Task: estimate the RPBE result for Ge diffusion along the coincidence interface of Ir(111) with O-terminated α-quartz SiO2(0001) (matched at 13:4 surface cells, rotated by 13.9°, SiO2 strained by -0.4% and -0.4%) (remark: the same calculation in r2SCAN missed its lab check; an idealized interface; metastable, as the host can rebuild around the defect).
Answer: energy of the Ge interstitial or interstitialcy above the most stable state of Ge there 0.08 eV